DFT results

Within DFT-PBEsol, Ba2RuN2 (I4/mmm) is found to have a volume of 22.0 Å³ per atom.
Within DFT-HSE06, LaPdCu2 (R3m, rhombohedral) is found to have a lowest optical phonon at the zone centre (negative if imaginary) of 69.54 cm⁻¹.
In experiments on Mo2C (phase not stated), the band gap is 0 eV (a metal, no gap). Mo2C (R-3m, rhombohedral) was studied in DFT-r2SCAN, where its calculated band gap equals 0.00 eV.
Within DFT-r2SCAN, VPdNi2Ge2 (P4mm) (at 5 GPa) is found to have a lattice constant a of 3.551 Å, a lattice constant c of 6.163 Å, a density of 8.974 g/cm³, a mean distance to the nearest neighbour of 2.396 Å, a shortest distance from Ni to its first shell of neighbours of 2.356 Å and a longest distance from Ni to its first shell of neighbours of 2.817 Å.
Within r²SCANh, Ga3Al2As4Sb (R3m) is found to have a calculated band gap of 0.88 eV.
Rb2LaAgI6 (P-3m1, trigonal) was studied in vdW-DF3-opt1, where its formation energy equals -1.54 eV per atom.
AgSbF6 (R-3, rhombohedral) (at a pressure of 12 GPa) was studied in DFT-PBEsol (remark: doubtful), where its lattice constant a equals 4.953 Å, its lattice constant c equals 13.66 Å and its change in volume equals -31.59 %.
Cd2HgBe2S5 (R3m, rhombohedral) was studied in DFT-PBEsol, where its hole mass (harmonic mean over directions) equals 0.512 m_e.